Formula  Symmetry  experiment  Method  Result
Ni2InSbO6  R3  -  r2SCAN+U  mass density 6.73 g/cm^3; ΔE vs. competing phases 3 meV per atom
K₄Pd(PO₄)₂  P1̄, #2  -  r2SCAN+rVV10  mass density 3.13 g/cm^3; ΔE vs. competing phases 12 meV per atom; cohesive energy 4.75 eV/atom
Hf₄BN₂  Cmcm, #63  -  r2SCAN  mass density 13.14 g/cm^3; ΔE vs. competing phases 57 meV per atom; cohesive energy 7.22 eV/atom; density of states at the Fermi level 0.28 per eV per atom
MgIrZn2  Cmcm  -  r2SCAN  mass density 8.82 g/cm^3; ΔE vs. competing phases 123 meV per atom; cohesive energy 3.19 eV/atom; density of states at the Fermi level 0.31 per eV per atom
MgScO(BO3)  Pnma  density 3.325 g/cm³ (warwickite, X-ray diffraction)  r2SCAN  mass density 3.35 g/cm^3; ΔE vs. competing phases -11 meV per atom; cohesive energy 6.55 eV/atom
LaBi₃Te₆  P2₁/m, #11  -  r2SCAN+rVV10  mass density 7.14 g/cm^3; ΔE vs. competing phases 27 meV per atom; cohesive energy 3.34 eV/atom
Pb(SeH)I  P6₃mc, #186  -  r2SCAN+rVV10  mass density 5.58 g/cm^3; ΔE vs. competing phases 53 meV per atom; cohesive energy 2.79 eV/atom
YMoN3  Pna21  -  r2SCAN  mass density 6.19 g/cm^3; ΔE vs. competing phases 43 meV per atom; cohesive energy 5.90 eV/atom
TiSn(BO₃)₂  R3̄, #148  -  r2SCAN  mass density 4.24 g/cm^3; ΔE vs. competing phases 66 meV per atom; cohesive energy 6.24 eV/atom
magnesium antimonate (MgSb₂O₆)  P3̄1m, #162  MgSb2O6 (byströmite, P42/mnm): density 5.99 g/cm³ (calculated from X-ray cell)  r2SCAN  mass density 5.75 g/cm^3; ΔE vs. competing phases 72 meV per atom; cohesive energy 4.53 eV/atom
CdBeSe₂  I4̄2d, #122  -  r2SCAN+rVV10  mass density 5.30 g/cm^3; ΔE vs. competing phases 23 meV per atom; cohesive energy 3.47 eV/atom
LuInO3  P63cm  density 8.3 g/cm³  r2SCAN+rVV10  mass density 8.36 g/cm^3; ΔE vs. competing phases 33 meV per atom; cohesive energy 6.04 eV/atom
Hf₂CuGe₂  C2/m, #12  -  r2SCAN  mass density 11.25 g/cm^3; ΔE vs. competing phases 21 meV per atom; cohesive energy 5.46 eV/atom; density of states at the Fermi level 0.37 per eV per atom
Sr5Rh2  C2/c  -  r2SCAN  mass density 4.47 g/cm^3; ΔE vs. competing phases -7 meV per atom; cohesive energy 3.03 eV/atom; density of states at the Fermi level 0.52 per eV per atom
Hf₅NbC₆  C2/m, #12  -  r2SCAN  mass density 11.95 g/cm^3; ΔE vs. competing phases -4 meV per atom; cohesive energy 8.02 eV/atom; density of states at the Fermi level 0.16 per eV per atom
V₂MnB₂  P4/mbm, #127  -  r2SCAN  mass density 6.43 g/cm^3; ΔE vs. competing phases 47 meV per atom; cohesive energy 5.68 eV/atom; density of states at the Fermi level 0.57 per eV per atom
Mg₂B  P3̄m1, #164  -  PBEsol  mass density 2.09 g/cm^3; ΔE vs. competing phases 18 meV per atom; density of states at the Fermi level 0.30 per eV per atom
LaNdTe₃  Pnma, #62  -  r2SCAN+rVV10  mass density 6.60 g/cm^3; ΔE vs. competing phases 4 meV per atom
DyTiO3Cl  C2/m  -  HSE06  mass density 5.46 g/cm^3; ΔE vs. competing phases -16 meV per atom
orthorhombic lanthanum gallate  Pnma, #62  density 7.208 g/cm³ (perovskite, from unit-cell volume)  r2SCAN  mass density 7.18 g/cm^3; ΔE vs. competing phases -15 meV per atom; cohesive energy 6.00 eV/atom
ScAl7N8  Cm  -  HSE06  mass density 3.31 g/cm^3; ΔE vs. competing phases 84 meV per atom
BaZn₂O₃  Immm, #71  -  r2SCAN+rVV10  mass density 6.67 g/cm^3; ΔE vs. competing phases 8 meV per atom; cohesive energy 4.45 eV/atom
ordered Hf₀.₂₅Ti₀.₇₅N  Pm3̄m, #221  -  r2SCAN  mass density 7.76 g/cm^3; ΔE vs. competing phases 37 meV per atom; cohesive energy 6.85 eV/atom; density of states at the Fermi level 0.41 per eV per atom
Ca₆MnSc(BO₃)₆  P1̄, #2  -  r2SCAN+U  mass density 3.30 g/cm^3; ΔE vs. competing phases 30 meV per atom
In₈BiAs₇  F4̄3m, #216  -  r2SCAN  mass density 5.78 g/cm^3; ΔE vs. competing phases 26 meV per atom; cohesive energy 2.92 eV/atom; density of states at the Fermi level 0.00 per eV per atom
LiLuS₂  R3̄m, #166  -  r2SCAN  mass density 5.26 g/cm^3; ΔE vs. competing phases -73 meV per atom; cohesive energy 5.05 eV/atom
Heusler Cu₂HfAl  -  -  r2SCAN  mass density 9.49 g/cm^3; ΔE vs. competing phases 10 meV per atom; cohesive energy 4.82 eV/atom; density of states at the Fermi level 0.28 per eV per atom
Ca₂ZnN  Cmcm, #63  -  r2SCAN  mass density 3.25 g/cm^3; ΔE vs. competing phases 62 meV per atom; cohesive energy 3.27 eV/atom; density of states at the Fermi level 0.35 per eV per atom
YSc₂Rh  Pnma, #62  -  r2SCAN  mass density 5.03 g/cm^3; ΔE vs. competing phases 23 meV per atom; cohesive energy 4.93 eV/atom; density of states at the Fermi level 0.93 per eV per atom
cubic potassium aluminate  -  -  r2SCAN  mass density 2.56 g/cm^3; ΔE vs. competing phases 78 meV per atom
NbMo₄  R3̄m, #166  -  r2SCAN  mass density 9.87 g/cm^3; ΔE vs. competing phases 2 meV per atom; cohesive energy 5.86 eV/atom; density of states at the Fermi level 0.47 per eV per atom
chalcopyrite copper indium sulfide  I4̄2d, #122  density 4.75 g/cm³ (chalcopyrite)  r2SCAN  mass density 4.75 g/cm^3; ΔE vs. competing phases -42 meV per atom; cohesive energy 3.69 eV/atom